Relaxed structures from a DFT study of interstitial O near the interface of amorphous HfO2 on amorphous Al2O3

They can include metastable forms and reference structures, such as a clean host or a free molecule. Learned potentials proposed many of the starting structures, and made any amorphous part.

A periodic cell (Al104Hf80O317, charge +2), relaxed in HSE06:
501
Lattice="11 11 0 -11 11 0 0 0 23.3476" pbc="T T T"
Al 3.317 7.173 0.024
Al -3.198 16.734 0.023
Al 3.305 18.175 0.048
O 0.76 15.54 0.149
O 0.768 4.521 0.158
Hf 0.048 17.574 0.245
Hf 0.053 6.562 0.274
Hf 1.196 9.529 0.341
Hf 4.692 13.298 0.434
Hf 1.189 20.516 0.355
O -1.313 3.07 0.51
O 3.77 5.455 0.517
O -8.582 11.179 0.539
O 2.408 11.197 0.518
Hf -6.302 13.276 0.451
O -1.33 14.091 0.507
O 3.762 16.467 0.525
O -3.862 7.293 0.584
O 7.157 7.264 0.634
Hf 8.172 12.845 0.798
Hf -2.832 12.854 0.81
Hf -6.481 9.998 1.027
Hf 4.522 10.005 0.972
Hf -2.924 8.961 1.096
Hf 8.072 8.96 1.057
O -0.936 19.257 1.133
O 1.752 7.631 1.158
O -0.951 8.225 1.167
O 1.742 18.621 1.172
O 4.433 7.824 1.332
O -6.58 7.827 1.361
O -2.409 10.995 1.461
O 8.601 10.991 1.456
O -3.544 5 1.588
O -3.543 15.967 1.603
O 1.007 1.956 1.685
O 0.997 12.965 1.68
O -4.678 9.825 1.829
O 6.325 9.835 1.787
Hf -5.663 5.806 1.876
Hf 5.343 5.813 1.865
O -0.821 5.626 2.016
O -6.598 12.111 2.004
O 4.399 12.14 1.996
O -5.958 14.737 1.954
O 5.052 14.747 1.957
O -0.83 16.652 2
Hf 0.075 14.793 2.15
Hf 0.078 3.778 2.166
O 0.853 9.901 2.335
O 0.849 20.894 2.342
O 3.405 9.93 2.621
O -3.958 12.76 2.591
O 7.059 12.754 2.606
O -7.599 9.919 2.679
Hf 2.342 11.73 2.749
Hf -8.652 11.726 2.758
O 1.631 4.431 3.067
Hf 2.891 7.993 3.062
O 8.44 9.032 3.149
O 1.626 15.425 3.073
Hf 2.875 18.976 3.094
Hf -0.368 19.376 3.146
Hf -0.352 8.392 3.159
O -2.552 9.051 3.174
Hf -2.567 5.265 3.327
O 3.885 6.266 3.307
Hf -2.575 16.262 3.339
O 3.884 17.253 3.327
Hf -3.619 10.903 3.39
Hf 7.392 10.886 3.363
O -1.461 3.481 3.528
O -4.404 6.457 3.497
O -1.454 14.49 3.529
O -4.414 17.448 3.508
O 1.156 7.235 3.693
Hf -5.696 13.634 3.664
Hf 5.294 13.612 3.659
O 1.134 18.223 3.705
O -7.518 12.848 4.114
O 3.487 12.812 4.136
O -1.583 6.97 4.172
O -1.59 17.964 4.177
O -3.91 3.958 4.331
O -3.907 14.947 4.341
O -2.013 11.572 4.466
O 8.973 11.563 4.471
O -9.723 11.849 4.452
O 1.272 11.84 4.454
Hf 2.626 5.138 4.618
O -6.47 15.234 4.605
O 4.527 15.208 4.611
Hf 2.627 16.111 4.629
Hf -3.533 7.923 4.731
Hf 7.467 7.925 4.732
O -4.635 9.726 4.724
O 6.365 9.739 4.717
O 3.24 8.521 4.938
O -7.787 8.457 4.982
O -0.247 9.163 5.003
Hf -2.588 13.507 5.05
Hf 8.389 13.504 5.039
O -0.25 20.164 4.983
O -4.516 12.519 5.107
O 6.46 12.546 5.143
Hf -0.23 11.11 5.492
Hf 10.769 11.107 5.48
O 1.919 3.497 5.571
Hf -5.264 5.531 5.636
O 1.903 14.481 5.582
Hf -5.274 16.549 5.645
O -3.238 6.026 5.74
O -3.245 17.026 5.745
O -5.231 7.556 5.857
O 5.78 7.578 5.881
O 1.324 6.041 6.038
Hf -6.355 9.245 6.015
Hf 4.65 9.265 6.02
O -6.798 11.228 5.985
O 1.341 17.023 6.042
O -0.939 5.075 6.12
Hf -0.477 7.17 6.074
O 4.183 11.246 6.09
Hf -8.35 12.599 6.072
Hf 2.633 12.604 6.098
O -0.935 16.064 6.128
Hf -0.46 18.154 6.065
O -0.71 2.077 6.176
O -2.429 8.581 6.24
O 8.573 8.59 6.226
O -0.711 13.07 6.195
O 3.815 5.87 6.451
O 3.83 16.819 6.48
O -9.585 11.003 6.825
O 1.412 11.003 6.839
O -2.885 3.158 6.904
O -2.889 14.154 6.911
Hf 0.639 4.111 6.994
O -6.638 13.781 6.961
O 4.347 13.793 6.995
Hf 0.641 15.103 7.024
Hf -5.343 12.187 7.129
Hf 5.654 12.223 7.185
O 0.909 8.192 7.316
O 0.927 19.177 7.296
O -1.102 10.611 7.417
O 9.898 10.616 7.398
O -4.704 4.989 7.517
Hf -2.564 5.095 7.476
O -3.272 11.789 7.476
O 7.729 11.809 7.507
O -4.721 15.974 7.516
Hf -2.568 16.095 7.477
Hf 2.541 6.946 7.638
Hf -3.071 9.805 7.598
Hf 7.923 9.82 7.577
O -5.112 10.073 7.641
Hf 2.567 17.928 7.641
O 5.882 10.105 7.685
O 1.608 2.407 7.802
O 3.701 8.675 7.832
O 1.603 13.404 7.841
O -1.399 17.904 7.846
O -1.396 6.897 7.862
O -7.276 8.66 7.853
Hf -1.575 1.79 8.06
Hf -1.592 12.782 8.087
Hf 0.638 20.896 8.333
O -0.925 3.794 8.414
O 1.555 5.279 8.381
Hf 0.638 9.926 8.359
O -0.93 14.783 8.426
O 1.523 16.31 8.398
O -7.152 11.71 8.498
Hf -6.108 14.972 8.599
Hf 4.881 15.019 8.599
O 3.867 11.775 8.681
O -4.997 13.304 8.878
O 5.996 13.346 8.925
O 0.009 0.791 9.347
O 4.16 5.812 9.325
O 4.133 16.881 9.306
O -2.576 9.188 9.382
O 8.385 9.221 9.367
Hf -6.68 9.918 9.406
Hf 4.276 9.912 9.412
O -0.022 11.793 9.383
O -2.609 5.456 9.54
Hf -8.751 12.562 9.496
O -2.624 16.463 9.527
Hf 2.21 12.642 9.619
O 3.211 3.401 9.714
O -8.871 10.292 9.706
O 2.113 10.32 9.747
O 3.2 14.489 9.678
Hf -1.562 7.301 9.865
O 2.274 7.256 9.896
O 0.017 8.635 9.923
Hf -1.585 18.308 9.853
O 2.219 18.275 9.929
O -0.014 19.655 9.897
O -2.1 2.159 9.993
O -5.179 8.427 10.037
O 5.783 8.443 10.004
O -2.163 13.164 9.998
Hf 2.251 5.179 10.257
O -4.99 10.911 10.253
Hf 2.209 16.203 10.284
O 5.836 10.928 10.437
Hf -1.422 4.042 10.512
Hf -1.416 15.042 10.515
O 0.768 3.831 10.571
O 0.794 14.787 10.57
Hf 4.536 7.12 10.842
Hf -5.287 12.82 10.822
O -5.351 14.903 10.773
O 5.618 14.969 10.796
Hf -6.436 7.104 10.87
Hf 5.568 12.883 10.866
O -0.495 6.01 11.032
O -0.499 17.032 11.011
Hf -3.715 9.561 11.071
Hf 7.235 9.582 11.056
O -7.143 12.126 11.055
Hf -0.819 0.818 11.239
O -7.346 8.924 11.199
O 3.62 8.93 11.221
Hf 1.517 8.871 11.336
Hf -0.809 11.833 11.307
O 3.69 12.49 11.255
Hf 1.537 19.819 11.298
O 1.364 1.419 11.521
O -2.596 7.835 11.525
O -2.643 18.849 11.484
O 1.269 12.439 11.594
O 8.253 11.257 11.735
O -2.761 11.259 11.787
O 3.217 5.939 12.006
O -4.842 6.456 12.042
O 6.131 6.466 12
O -2.755 15.415 12.037
Al -4.482 15.725 12.026
O 3.224 16.928 12.009
O -0.787 2.633 12.134
O -2.749 4.39 12.058
Al -4.482 4.707 12.069
O -0.009 10.099 12.117
O -0.843 13.694 12.105
O -0.01 21.113 12.056
Al 0.896 3.11 12.158
Al 0.86 14.167 12.235
Al -8.148 11.908 12.483
Al 2.724 12.205 12.738
O -4.551 13.043 12.703
O 6.464 13.056 12.689
O 2.61 2.799 12.818
Al -0.247 6.238 12.755
O 1.123 7.397 12.81
Al -0.265 17.255 12.762
O 1.114 18.422 12.815
Al -3.513 7.298 12.983
O -4.172 9.064 13.004
O 6.83 9.074 12.991
Al -3.532 18.304 12.962
O 0.7 4.678 13.143
O -8.832 10.323 13.125
O 0.631 15.762 13.115
O 2.116 10.477 13.263
Al -2.887 12.318 13.339
Al 8.097 12.286 13.308
O 2.217 13.892 13.38
O -1.891 6.264 13.583
Al 2.78 6.651 13.609
O 4.249 11.643 13.637
O -1.943 17.322 13.554
Al 2.729 17.571 13.618
O -6.806 11.639 13.695
O 9.747 11.643 13.724
O -1.177 11.731 13.688
O 3.222 3.558 13.794
O -4.423 15.608 13.825
Al 0.299 21.626 13.784
O -4.429 4.547 13.87
Al 0.33 10.667 13.893
Al -2.644 4.523 13.983
O -7.429 8.13 13.987
O 3.544 8.234 13.995
Al -2.635 15.538 13.953
Al -5.388 12.546 14.204
Al 5.625 12.53 14.188
O -2.358 2.787 14.272
Al -7.423 9.924 14.255
Al 3.581 10.047 14.279
O -2.38 13.804 14.291
O 4.357 5.909 14.51
O 7.002 11.448 14.521
O -4 11.462 14.53
O 4.362 16.811 14.523
O 0.903 1.285 14.553
O -4.244 7.276 14.745
O 6.736 7.319 14.747
Al -4.186 9.701 14.661
Al 6.832 9.678 14.661
Al 1.499 15.083 14.686
Al -0.795 2.087 14.846
Al 1.246 4.454 14.813
O 0.843 12.193 14.932
Al -0.794 13.112 14.925
O 2.584 3.234 15.031
Al -6.1 7.467 15.03
Al 4.873 7.568 15.044
O 1.909 6.036 15.112
Al -5.597 15.648 15.106
O 1.93 16.839 15.076
O -0.204 9.63 15.232
Al 5.378 15.556 15.153
O -0.123 20.661 15.199
O -5.844 9.499 15.292
O 5.177 9.492 15.319
O 5.241 13.744 15.438
O -5.747 13.837 15.379
O -0.184 14.805 15.359
O -0.236 3.829 15.45
O -2.807 9.176 15.633
O 8.247 9.179 15.603
O -8.031 10.693 15.746
Al -8.768 12.29 15.697
O -2.605 5.201 15.83
O 3.118 10.867 15.799
O -2.586 16.213 15.787
Al -2.829 7.317 15.921
Al -2.798 18.305 15.881
O 2.396 14.212 15.994
Al 2.186 12.371 16.05
O -1.022 18.092 16.193
O -1.065 7.098 16.266
Al 9.342 10.432 16.318
O -1.392 12.209 16.324
O 9.752 12.227 16.324
Al -1.707 10.42 16.355
Al -0.768 16.192 16.43
Al -0.833 5.241 16.521
Al 0.027 8.472 16.541
Al 0.064 19.461 16.486
O 4.226 7.329 16.707
O -6.675 7.38 16.697
Al 2.249 17.256 16.811
Al 2.324 6.349 16.87
O -5.151 15.912 16.864
O 5.839 15.874 16.891
Al -6.672 10.305 16.967
Al 4.331 10.332 17.044
Al -5.496 13.435 17.131
O 1.643 18.948 17.145
O 1.586 7.962 17.22
O -5.841 11.789 17.207
O -8.73 13.015 17.206
Al 5.54 13.371 17.215
O 0.734 5.518 17.327
Al -3.362 15.681 17.326
Al -3.402 4.66 17.353
O 7.286 13.846 17.387
O -3.763 13.868 17.363
O 0.704 16.532 17.356
O -3.66 7.19 17.513
O 5.383 11.686 17.48
O -3.67 18.177 17.468
O -3.035 10.993 17.605
O 8.048 11.021 17.569
Al -2.511 12.665 17.568
Al 8.597 12.682 17.558
O -0.634 20.712 17.607
O -0.688 9.72 17.653
Al 5.581 7.615 17.814
Al -5.393 7.661 17.844
O 2.511 12.572 17.753
Al 2.545 14.404 17.785
O 3.19 5.122 17.875
O -1.427 15.406 17.935
O 3.187 16.189 17.889
O -1.425 4.422 17.992
O 5.489 9.32 18.018
Al 2.558 3.413 18.132
O -5.485 9.392 18.055
O 2.935 10.107 18.218
O -8.068 10.188 18.217
O -6.529 14.183 18.441
O 4.416 14.177 18.416
Al 4.942 4.98 18.451
Al 4.89 15.997 18.458
Al 6.808 10.347 18.611
Al 2.09 8.712 18.736
Al -4.09 10.232 18.741
Al 2.126 19.698 18.671
O 1.167 14.569 18.941
O 1.06 3.643 19.029
Al 0.157 16.071 19.032
O -1.803 2.066 19.147
O -3.403 5.139 19.083
Al 0.077 5.158 19.066
O -1.881 13.076 19.128
O -3.396 16.159 19.06
O -5.698 6.601 19.183
O 5.271 6.578 19.171
Al -0.323 10.421 19.245
Al -2.989 18.034 19.241
Al -0.307 21.399 19.204
Al -2.973 6.963 19.279
Al 2.679 11.546 19.266
O 7.634 8.941 19.434
Al -8.318 11.428 19.431
O -1.229 6.824 19.5
O -3.294 8.857 19.519
O -10.109 11.671 19.515
O 0.847 11.672 19.547
O -1.271 17.936 19.498
Al -2.198 3.848 19.61
Al -2.189 14.871 19.582
O 0.643 9.027 19.706
O 0.698 20.036 19.667
O -7.931 7.979 19.942
O -8.233 13.132 19.936
O 1.144 6.3 19.962
O 3.051 7.965 19.969
O 1.125 17.298 19.95
O -4.302 11.449 20.085
O 6.711 11.449 20.086
Al 0.913 2.349 20.178
Al 0.989 13.344 20.2
O 2.738 13.03 20.292
O -5.613 15.457 20.304
O 5.339 15.46 20.271
O -1.566 10.821 20.397
O 9.486 10.807 20.386
Al -6.957 14.249 20.423
Al 3.967 14.242 20.402
Al 0.015 7.577 20.484
O 3.776 10.683 20.542
Al -2.739 12.313 20.531
Al 8.271 12.283 20.518
O -0.732 15.251 20.538
Al 0.011 18.596 20.45
O -0.783 4.252 20.601
O -7.265 10.693 20.665
Al 2.712 6.344 20.799
O 7.789 14.024 20.813
Al 2.691 17.347 20.783
O -3.163 14.067 20.858
O -3.75 18.06 20.94
Al -5.272 6.104 20.982
Al 5.748 6.129 20.989
O -3.724 6.989 20.99
O 2.995 4.541 21.105
Al 7.253 8.8 21.143
O 2.977 15.571 21.119
Al -3.727 8.719 21.226
Al -7.009 8.876 21.19
Al 3.984 8.931 21.152
Al -5.678 11.302 21.29
Al 5.288 11.336 21.25
O -5.94 13.24 21.437
O 5.055 13.27 21.427
O -5.321 9.396 21.467
O 5.664 9.414 21.525
Al 6.378 14.503 21.644
O -6.671 6.999 21.715
O 4.33 6.983 21.714
Al -4.595 14.523 21.669
O 0.525 2.428 21.899
O 0.479 13.444 21.912
Al -1.471 10.668 22.146
Al 9.556 10.652 22.134
O 0.067 8.086 22.184
O 0.081 19.115 22.16
O -2.546 12.041 22.307
O 8.501 12.043 22.293
Al -0.618 3.897 22.382
O -4.59 5.115 22.395
O 1.95 6.354 22.432
O -2.608 9.337 22.439
O 8.385 9.344 22.405
Al -0.622 14.896 22.356
O -4.555 16.144 22.401
O 1.946 17.382 22.429
O -1.549 16.556 22.721
O -1.552 5.559 22.753
O -7.858 8.981 22.813
O 3.135 8.989 22.788
Al 2.516 4.577 22.896
O -10.905 10.981 22.881
O 0.071 10.969 22.881
Al 2.509 15.594 22.895
O 5.173 11.413 23.029
O -5.791 11.379 23.057
O -8.156 13.802 23.196
O 2.831 13.833 23.226
Al 1.344 1.564 23.303
Al -3.224 5.751 23.339
Al 1.353 12.594 23.287
O -4.388 13.749 23.302
O 6.624 13.739 23.294

A periodic cell (Al104Hf80O317, charge +1, net moment 1 μB), relaxed in HSE06:
501
Lattice="11 11 0 -11 11 0 0 0 23.3476" pbc="T T T"
Al 3.315 7.178 0.017
Al 3.309 18.177 0.013
O 0.761 4.53 0.154
O 0.758 15.532 0.151
Hf 0.046 17.567 0.24
Hf 0.047 6.566 0.254
Hf 1.191 9.523 0.335
Hf 1.187 20.519 0.337
Hf -6.307 13.3 0.43
Hf 4.695 13.298 0.432
O -1.32 3.077 0.509
O 3.767 5.467 0.518
O -8.593 11.187 0.526
O 2.408 11.192 0.521
O -1.328 14.085 0.509
O 3.761 16.467 0.519
O -3.866 7.268 0.618
O 7.139 7.264 0.615
Hf 8.171 12.848 0.798
Hf -2.836 12.854 0.798
Hf -6.485 10.005 0.972
Hf 4.518 10.007 0.973
Hf -2.936 8.954 1.077
Hf 8.068 8.952 1.061
O -0.948 19.239 1.142
O 1.745 7.63 1.16
O -0.955 8.229 1.155
O 1.74 18.624 1.155
O -6.582 7.832 1.329
O 4.424 7.831 1.333
O -2.412 10.994 1.464
O 8.592 10.989 1.465
O -3.538 4.979 1.584
O -3.544 15.978 1.583
O 0.999 1.955 1.681
O 0.998 12.959 1.681
O -4.684 9.837 1.791
O 6.32 9.831 1.792
Hf -5.657 5.814 1.855
Hf 5.343 5.822 1.86
O -0.827 5.634 2.009
O -6.601 12.139 1.991
O 4.398 12.143 1.996
O -5.95 14.756 1.955
O 5.054 14.751 1.957
O -0.83 16.642 2.003
Hf 0.075 14.787 2.148
Hf 0.076 3.781 2.153
O 0.854 9.893 2.336
O 0.856 20.883 2.337
O -7.59 9.928 2.634
O 3.408 9.934 2.628
O -3.953 12.764 2.596
O 7.06 12.757 2.614
Hf -8.649 11.728 2.744
Hf 2.343 11.729 2.75
O 1.627 4.431 3.067
Hf 2.887 7.997 3.061
Hf -0.354 8.381 3.148
O 1.626 15.42 3.074
Hf 2.882 18.986 3.057
Hf -0.356 19.37 3.143
O -2.559 9.042 3.16
O 8.441 9.029 3.152
Hf -2.568 5.263 3.316
O 3.888 6.273 3.312
Hf -2.572 16.263 3.314
O 3.887 17.263 3.31
Hf -3.613 10.899 3.365
Hf 7.398 10.886 3.359
O -1.459 3.483 3.528
O -4.401 6.452 3.495
O -1.456 14.489 3.526
O -4.404 17.454 3.502
O 1.156 7.231 3.696
Hf -5.702 13.636 3.652
Hf 5.295 13.623 3.66
O 1.15 18.215 3.689
O -7.519 12.845 4.115
O 3.488 12.815 4.136
O -1.586 6.967 4.175
O -1.588 17.96 4.18
O -3.907 3.963 4.339
O -3.903 14.96 4.337
O -9.723 11.844 4.447
O -2.022 11.572 4.468
O 8.971 11.564 4.482
O 1.269 11.846 4.454
Hf 2.624 5.142 4.614
O -6.473 15.232 4.611
O 4.522 15.22 4.61
Hf 2.622 16.135 4.619
Hf -3.536 7.925 4.725
Hf 7.467 7.926 4.734
O -4.643 9.729 4.7
O 6.369 9.745 4.721
O -7.783 8.491 4.943
O 3.236 8.531 4.939
O -0.253 9.163 4.992
Hf -2.598 13.511 5.046
Hf 8.391 13.508 5.046
O -0.244 20.163 4.982
O -4.527 12.539 5.12
O 6.457 12.563 5.158
Hf -0.235 11.109 5.49
Hf 10.775 11.107 5.482
O 1.919 3.502 5.574
Hf -5.267 5.537 5.639
O 1.909 14.496 5.583
Hf -5.277 16.55 5.65
O -3.242 6.038 5.758
O -5.236 7.562 5.847
O -3.252 17.042 5.766
O 5.773 7.582 5.872
O 1.322 6.045 6.037
Hf -6.356 9.252 5.994
Hf 4.651 9.273 6.016
O -6.801 11.236 5.998
O 1.329 17.038 6.04
O -0.94 5.08 6.132
Hf -0.48 7.174 6.075
O 4.181 11.255 6.096
Hf -8.351 12.605 6.074
Hf 2.629 12.611 6.094
O -0.941 16.069 6.137
Hf -0.476 18.162 6.073
O -0.703 2.078 6.181
O -2.436 8.591 6.234
O 8.58 8.6 6.226
O -0.714 13.072 6.196
O 3.812 5.881 6.447
O 3.823 16.84 6.472
O -9.583 11.009 6.827
O 1.41 11.006 6.837
O -2.874 3.164 6.914
O -2.892 14.155 6.912
Hf 0.642 4.116 7
O -6.64 13.785 6.984
O 4.346 13.802 7.001
Hf 0.636 15.102 7.019
Hf -5.343 12.193 7.134
Hf 5.655 12.231 7.188
O 0.909 8.199 7.312
O 0.914 19.19 7.306
O -1.101 10.61 7.417
O 9.908 10.629 7.42
O -4.709 4.994 7.524
Hf -2.564 5.103 7.484
O -3.272 11.786 7.487
O 7.733 11.816 7.513
O -4.728 15.974 7.522
Hf -2.575 16.096 7.483
Hf 2.543 6.956 7.632
Hf -3.069 9.802 7.606
Hf 7.927 9.829 7.58
O -5.113 10.07 7.64
Hf 2.547 17.933 7.64
O 5.886 10.11 7.684
O 1.619 2.413 7.812
O -7.287 8.661 7.832
O 3.704 8.684 7.832
O 1.604 13.404 7.841
O -1.396 6.91 7.868
O -1.406 17.907 7.854
Hf -1.567 1.793 8.071
Hf -1.595 12.785 8.088
Hf 0.651 20.913 8.349
O -0.913 3.792 8.424
O 1.543 5.301 8.385
Hf 0.64 9.93 8.362
O -0.932 14.783 8.432
O 1.531 16.296 8.39
O -7.151 11.708 8.523
Hf -6.1 14.972 8.626
Hf 4.878 15.023 8.605
O 3.878 11.781 8.689
O -4.987 13.299 8.889
O 6 13.357 8.929
O 4.166 5.824 9.334
O 4.131 16.886 9.317
O 0.045 0.806 9.378
O -2.567 9.188 9.39
O 8.383 9.221 9.367
Hf -6.681 9.896 9.387
Hf 4.284 9.916 9.414
O -0.028 11.796 9.385
O -2.593 5.458 9.55
Hf -8.737 12.588 9.521
O -2.627 16.465 9.534
Hf 2.215 12.645 9.621
O 3.201 3.438 9.711
O -8.857 10.298 9.73
O 2.118 10.328 9.746
O 3.199 14.493 9.688
Hf -1.54 7.295 9.881
O 2.28 7.275 9.9
O 0.027 8.637 9.927
Hf -1.584 18.313 9.858
O 2.177 18.275 9.904
O -0.024 19.679 9.911
O -2.09 2.151 10.001
O -5.169 8.412 10.026
O 5.79 8.447 10.012
O -2.18 13.169 9.999
Hf 2.241 5.204 10.26
O -5.019 10.889 10.276
Hf 2.201 16.213 10.284
O 5.853 10.937 10.435
Hf -1.407 4.033 10.52
Hf -1.424 15.044 10.523
O 0.793 3.815 10.583
O 0.789 14.794 10.572
Hf -5.226 12.81 10.835
O -5.346 14.894 10.785
O 5.622 14.976 10.808
Hf -6.407 7.09 10.882
Hf 4.543 7.124 10.855
Hf 5.57 12.889 10.869
O -0.502 17.035 11.018
O -0.465 5.997 11.052
Hf -3.714 9.55 11.075
Hf 7.244 9.59 11.061
O -7.124 12.243 11.068
O -7.344 8.902 11.19
O 3.63 8.94 11.222
Hf -0.791 0.815 11.276
Hf 1.528 8.872 11.348
Hf -0.808 11.83 11.309
O 3.694 12.488 11.258
Hf 1.536 19.808 11.303
O -2.584 7.829 11.526
O -2.641 18.85 11.486
O 1.404 1.442 11.599
O 1.271 12.441 11.595
O 8.285 11.246 11.759
O -2.767 11.261 11.782
O 3.224 5.939 12.007
O -4.818 6.451 12.044
O 6.134 6.457 12.016
O 3.216 16.949 12.002
O -0.782 2.65 12.13
O -2.73 4.385 12.062
Al -4.457 4.7 12.077
O -0.005 10.099 12.116
O -0.845 13.693 12.101
O -2.763 15.416 12.055
Al -4.494 15.712 12.055
O 0.033 21.123 12.086
Al 0.898 3.127 12.19
Al 0.86 14.169 12.235
Al -8.085 11.893 12.496
Al 2.729 12.204 12.741
O -4.51 13.058 12.722
O 6.48 13.051 12.683
Al -0.206 6.196 12.79
O 1.136 7.392 12.814
Al -0.268 17.252 12.771
O 1.112 18.42 12.82
O 2.626 2.841 12.966
Al -3.487 7.288 12.993
O -4.152 9.055 13.008
O 6.833 9.075 12.987
Al -3.526 18.305 12.963
O 0.628 15.76 13.118
O 0.754 4.655 13.183
O -8.815 10.362 13.183
O 2.127 10.465 13.25
Al 8.128 12.292 13.318
Al -2.868 12.315 13.35
O 2.223 13.896 13.373
O -1.872 6.256 13.586
Al 2.776 6.632 13.623
O -6.68 11.548 13.584
O 4.257 11.642 13.638
O -1.947 17.321 13.559
Al 2.737 17.582 13.623
O -1.162 11.731 13.678
O 9.823 11.694 13.711
O 3.168 3.715 13.77
Al -10.632 10.673 13.827
O -4.403 4.556 13.874
Al 0.34 10.661 13.892
O -4.443 15.567 13.855
Al -2.615 4.523 14.005
O -7.439 8.153 14.002
O 3.562 8.219 13.982
Al -2.647 15.529 13.972
Al -5.359 12.514 14.197
Al 5.642 12.526 14.184
O -2.364 2.781 14.285
Al -7.389 9.961 14.285
Al 3.595 10.034 14.273
O -2.364 13.799 14.303
O 4.365 5.89 14.515
O -3.969 11.444 14.541
O 7.027 11.446 14.515
O 4.379 16.82 14.479
O 0.95 1.347 14.69
O -4.238 7.278 14.746
O 6.75 7.322 14.739
Al -4.174 9.681 14.669
Al 6.845 9.676 14.659
Al 1.511 15.08 14.688
Al -0.775 2.134 14.874
Al 1.388 4.351 14.901
O 0.86 12.188 14.918
Al -0.777 13.109 14.928
Al -6.101 7.474 15.024
Al 4.89 7.553 15.032
O 1.92 6.026 15.119
Al -5.644 15.584 15.12
Al 5.385 15.567 15.137
O 1.951 16.828 15.073
O -0.196 9.627 15.226
O -0.098 20.686 15.217
O -5.831 9.481 15.309
O 5.189 9.495 15.304
O -0.27 3.89 15.382
O -5.783 13.751 15.412
O 5.243 13.757 15.409
O -0.169 14.798 15.361
O -2.794 9.164 15.642
O 8.265 9.18 15.596
O -7.915 10.861 15.739
O -2.609 5.219 15.841
O 3.112 10.846 15.79
O -2.581 16.203 15.79
Al -2.824 7.306 15.931
Al -2.786 18.3 15.874
O 2.31 3.252 15.971
Al -8.82 12.381 15.987
Al 2.196 12.357 16.049
O 2.407 14.199 15.992
O -1.013 18.085 16.182
O -1.057 7.101 16.265
Al 9.35 10.436 16.328
O -1.37 12.204 16.323
O 9.747 12.238 16.33
Al -1.703 10.414 16.367
Al -0.76 16.183 16.433
Al -0.812 5.252 16.505
Al 0.036 8.471 16.537
Al 0.062 19.46 16.491
O -6.702 7.312 16.679
O 4.254 7.355 16.693
Al 2.271 17.254 16.811
Al 2.332 6.36 16.861
O -5.164 15.883 16.861
O 5.825 15.863 16.887
Al -6.674 10.323 17.007
Al 4.343 10.331 17.032
O 1.625 18.923 17.145
O 1.597 7.97 17.209
Al -5.484 13.387 17.181
Al 5.535 13.39 17.189
O 0.751 5.517 17.326
Al -3.376 15.672 17.322
O 0.716 16.512 17.349
Al -3.409 4.678 17.355
O -5.69 11.714 17.394
O 5.366 11.709 17.424
O -3.754 13.858 17.366
O 7.28 13.86 17.361
O -3.683 7.167 17.503
O -3.658 18.171 17.46
O -0.667 9.719 17.65
O -3.01 10.989 17.605
O 8.043 11.018 17.564
Al -2.492 12.66 17.567
Al 8.575 12.687 17.553
O -0.646 20.701 17.615
O -8.517 12.578 17.691
Al 2.538 3.412 17.785
Al -5.421 7.625 17.828
Al 5.599 7.627 17.805
O 2.5 12.561 17.753
Al 2.537 14.393 17.787
O 3.197 5.183 17.893
O -1.42 15.393 17.935
O 3.178 16.169 17.902
O -1.383 4.424 17.992
O -5.518 9.337 18.027
O 5.514 9.337 18.011
O -8.077 10.093 18.169
O 2.955 10.102 18.217
Al 4.91 4.982 18.449
O -6.597 14.174 18.399
O 4.415 14.165 18.419
Al 4.882 15.979 18.46
Al 6.841 10.327 18.632
Al 2.098 8.711 18.729
Al -4.184 10.292 18.679
Al 2.101 19.672 18.681
O 1.172 3.554 18.943
O 1.16 14.552 18.943
Al 0.179 5.053 19.028
Al 0.153 16.055 19.026
O -1.847 2.083 19.138
O -3.386 5.145 19.082
O -1.871 13.064 19.131
O -3.394 16.145 19.056
O -5.713 6.58 19.179
O 5.302 6.59 19.159
Al -0.32 10.408 19.248
Al -8.323 11.532 19.219
Al -2.996 18.007 19.243
Al -0.311 21.391 19.22
Al -3.009 7.007 19.28
Al 2.682 11.537 19.266
O 7.643 8.918 19.447
O -1.293 6.933 19.525
O -3.39 8.899 19.488
O -10.146 11.657 19.52
O -1.279 17.9 19.495
Al -2.169 3.872 19.605
O 0.851 11.661 19.555
Al -2.189 14.857 19.578
O 0.663 9.027 19.71
O 0.668 20.003 19.669
O 3.05 18.945 19.939
O 1.116 6.286 19.951
O 3.052 7.952 19.959
O 1.113 17.271 19.956
O -4.314 11.456 20.088
O 6.711 11.459 20.078
Al 0.993 2.32 20.195
O -8.25 13.016 20.248
Al 0.991 13.332 20.204
O 2.744 13.021 20.293
O 5.353 15.448 20.274
O -5.657 15.456 20.26
O -1.566 10.805 20.395
O 9.457 10.807 20.381
Al -7.033 14.238 20.393
Al 3.976 14.23 20.401
Al -0.003 18.568 20.45
Al -0.005 7.578 20.468
O -7.231 10.667 20.511
O 3.779 10.674 20.544
Al -2.748 12.297 20.525
Al 8.271 12.302 20.521
O -0.736 15.234 20.541
O -0.712 4.245 20.558
Al 2.69 6.338 20.785
O -3.176 14.057 20.842
Al 2.687 17.334 20.778
O 7.844 14.062 20.86
Al -5.284 6.109 20.983
Al 5.731 6.12 20.965
O -3.759 7.022 20.989
O -3.748 18.038 20.952
O 2.974 4.557 21.116
Al -7.032 8.916 21.137
Al 3.986 8.918 21.146
O 2.983 15.559 21.118
Al -3.768 8.76 21.198
Al 7.254 8.776 21.155
Al -5.733 11.332 21.245
Al 5.292 11.328 21.248
O -5.944 13.273 21.422
O 5.071 13.264 21.424
O -5.354 9.407 21.532
O 5.669 9.409 21.518
Al -4.618 14.514 21.635
Al 6.391 14.51 21.642
O -6.685 6.99 21.71
O 4.328 6.988 21.708
O 0.493 2.428 21.909
O 0.484 13.437 21.916
Al 9.541 10.649 22.125
Al -1.472 10.655 22.14
O 0.069 8.095 22.179
O 0.062 19.093 22.159
O -2.536 12.039 22.303
O 8.479 12.032 22.3
Al -0.614 3.886 22.361
O -4.594 5.121 22.399
O 1.943 6.369 22.429
O -2.626 9.335 22.428
O 8.382 9.333 22.412
Al -0.624 14.888 22.355
O -4.579 16.13 22.375
O 1.939 17.367 22.424
O -1.555 5.549 22.728
O -1.556 16.548 22.719
O -7.881 8.99 22.778
O 3.133 8.99 22.785
Al 2.51 4.589 22.895
O -10.928 10.966 22.88
O 0.066 10.966 22.885
Al 2.509 15.589 22.893
O -5.846 11.413 23.021
O 5.174 11.41 23.028
O -8.17 13.826 23.225
O 2.832 13.828 23.227
Al 1.352 1.581 23.288
Al -3.22 5.74 23.337
Al 1.354 12.588 23.288
O 6.623 13.743 23.298
O -4.384 13.752 23.291
Al -3.218 16.735 23.336
